Calculations on an O atom (bonded to 2 In and 1 Ga at 1.88 to 2.27 Å) in amorphous form of InGaZnO4 (pristine, quenched model 6) with LAK on r2SCAN geometries (remark: such values missed their lab check; a learned potential made the glass) yield a quadrupole coupling C_Q of ¹⁷O of 5.22 MHz.